C₂Hf₃Sn₂Zr(112̄0) surface (No. 156) (6.6 Å film) was studied in PET-MAD-S 1.6 (machine-learned potential), where its E_surf equals 2.18 J m-2.

BaCaSb (No. 129) was studied in DFT (PBEsol), where its D(E) averaged from about 0.4 eV below to about 0.4 eV above EF equals 1.165 states/eV per atom.

Within r2SCAN meta-GGA, O₇PSn₂Sr₄ (No. 8) (close pair) is found to have a theoretical largest energy gap near the Fermi level of 0.703 eV and a theoretical energy gap between occupied and unoccupied states of 0.703 eV.

Cl substituting for Se (next to 1 Mg, 3 Pb and 2 Sn) in MgPb2SnSe4 (P-1) (1 in 16) was studied in r2SCAN meta-GGA, where its theoretical largest energy gap near the Fermi level equals 0.623 eV and its theoretical energy gap between occupied and unoccupied states equals 0.000 eV.

The Ni_{Cr}⁰ defect in CrCu₂Ni₉ (No. 123) (48-atom cell) was studied in r2SCAN meta-GGA, where its avg. 1NN radial relaxation around the defect (+ outward, − inward) equals -0.014 angstrom and its max. displacement of host atoms equals 0.018 angstrom.

Within TM, the Liᵢ⁰ defect in orthorhombic lanthanum ytterbium oxide (No. 62) (40-atom cell) is found to have a D(E) averaged from about 0.4 eV below to about 0.4 eV above EF of 0.455 states/eV per atom.

Within GAM, Al₈TaTi₂W (No. 6) is found to have a D(E) averaged from about 0.4 eV below to about 0.4 eV above EF of 0.552 states/eV per atom.

Within r²SCAN+D3(BJ), a sheet of VSnSSe3 (Pm) (2 layers) (remark: doubtful: the cells may differ in a second way, such as a distortion that only some of them made, so their differences needn't come from the stated change) is found to have a largest local spin magnetic moment μ_spin of 1.382 μB.

MoNb(100) surface (No. 129) (9.0 Å film) was studied in vdW-DF3-opt2 (remark: doubtful: it includes the strain energy of another functional's geometry), where its E_surf equals 2.82 J m-2.

AlNV₂ (No. 166) was studied in PET-OMat-S (machine-learned potential), where its c44 equals 33.41 GPa and its ν (Hill average) equals 0.328.

A thin (101̄0)-oriented layer of AlB₆Hf₂ (about 9 Å thick ({11-20} on the underlying hexagonal axes)) was studied in HSEsol+SOC, where its D(E) averaged from about 0.2 eV below to about 0.2 eV above EF equals 0.295 states/eV per atom.

Within HSEsol, a neutral S vacancy (site 6 of 6) in a sheet of TaSn3S6Se2 (36-atom cell) is found to have a D(E) averaged from about 0.4 eV below to about 0.4 eV above EF of 0.152 states/eV per atom.

Within r2SCAN meta-GGA, AgNi₂Pd₆Sn₃ (No. 12) (remark: doubtful: it includes the strain energy of another functional's geometry) is found to have an E_f of -0.32 eV atom⁻¹.

Within HSE06 hybrid DFT, Cd₃MgS₂Se₂ (No. 160) is found to have a theoretical electronic band gap of 1.82 eV.

Within DFT (PBEsol), the Se_{Sb} defect (site 2 of 5) in BeSb₂ (No. 15) (1 in 32) is found to have a substitutional energy of -0.20 eV.

CuIr₄RuW₂ (No. 156) was studied in HSE06 hybrid DFT, where its D(E) averaged from about 0.2 eV below to about 0.2 eV above EF equals 0.552 states/eV per atom.

The As_{Ge} defect in GeSi₃W₂ (No. 11) (1 in 4) was studied in r2SCAN meta-GGA, where its lattice parameter along the a axis equals 4.567 angstrom, its b-axis lattice constant equals 4.585 angstrom, its c-axis length equals 7.941 angstrom, its doped-site bond distance d_avg, averaged over the 10 nearest neighbours equals 2.665 angstrom and its relative change in volume per atom equals 0.303 %.

Ca₃Ga₂Ge₄(010) surface (No. 12) (8.2 Å film) was studied in PET-MAD-S 1.6 (machine-learned potential), where its E_surf equals 0.92 J m-2.

The Nb_{Ge} defect in kesterite Cu₂GeTe₄Zn (1 in 4) was studied in PET-OMat-S (machine-learned potential), where its substitutional energy equals 0.38 eV.

The Auᵢ⁰ defect in Au₃In₄ (No. 12) (28-atom cell, Au-rich) was studied in r²SCAN+D3(BJ) (remark: doubtful: it includes the strain energy of another functional's geometry), where its formation enthalpy equals 0.16 eV.

Within PBE0@PBE, a two-dimensional (2D) nanosheet of SSeSn (No. 186) (4 layers) is found to have a theoretical minimum direct band gap of 2.030 eV.

Within HSE06 hybrid DFT, the V_{Si}⁰ defect (site 1 of 2) in a sheet of silicon diarsenide (SiAs₂) (48-atom cell) is found to have a theoretical largest energy gap near the Fermi level of 0.735 eV and a theoretical energy gap between occupied and unoccupied states of 0.672 eV.

The V_{S}⁰ defect in FNaO₄SZn (No. 15) (32-atom cell) was studied in DFT-LDA, where its total spin magnetic moment of the cell equals 6 μB and its largest local spin magnetic moment μ_spin equals 1.528 μB.

Se substituting for P (site 5 of 5) in Al6P5Sb (P3m1) (1 in 15) was studied in HSE06 hybrid DFT, where its theoretical largest energy gap near the Fermi level equals 0.520 eV and its theoretical energy gap between occupied and unoccupied states equals 0.000 eV.

Within SOGGA, BaBi₂SSr₃ (No. 107) is found to have an E_f of -1.21 eV atom⁻¹.

Within r²SCAN+SOC, S₈TaZr₃ (No. 166) is found to have a D(E) averaged from about 0.4 eV below to about 0.4 eV above EF of 0.306 states/eV per atom.

Within DFT-LDA, the Bi_{Te} defect (site 2 of 2) in Ge₆SSe₃Te₂ (No. 1) (1 in 8) (remark: doubtful: it includes the strain energy of another functional's geometry) is found to have a substitutional energy of 1.10 eV.

Within r2SCAN meta-GGA, the Ag_{Cu} defect in Co₂Cu₂Pt (No. 12) (1 in 14) (remark: doubtful: the cells may differ in a second way, such as a distortion that only some of them made, so their differences needn't come from the stated change) is found to have a D(E) averaged from about 0.4 eV below to about 0.4 eV above EF of 0.649 states/eV per atom, a spin polarization near the Fermi level of -51.51 %, a total spin magnetic moment of the cell of 27.67 μB and a largest local spin magnetic moment μ_spin of 2.050 μB.

Within SG4, a neutral Se vacancy (site 2 of 2) in In3TeSeS (P3m1) (36-atom cell) is found to have a theoretical largest energy gap near the Fermi level of 0.359 eV and a theoretical energy gap between occupied and unoccupied states of 0.359 eV.

The (010) facet of strontium metavanadate (SrV₂O₆) (No. 12) (3.6 Å film) was studied in r²SCAN+D3(BJ), where its E_surf equals 0.68 J m-2.

Cr₃N(112̄0) surface (No. 182) (9.2 Å film) was studied in DFT (PBEsol), where its vacuum work function equals 3.75 eV.

Ni₂ScZr₂ (No. 127) was studied in r²SCAN+rVV10, where its D(E) averaged from about 0.2 eV below to about 0.2 eV above EF equals 0.919 states/eV per atom.